Simulation summary

Crystal; Space group; Case; Theory; Computed energy band gap [eV]; experiment
AlAu₂; Cmc2₁; -; PBEsol; 0.0; AlAu2 (phase not stated): band gap 0 eV (metallic, no gap)
Au₄YLa; -; thin film exposing the (101) face, about 10 Å thick, with silver in place of the outermost gold; HSEsol+SOC; 0.0; -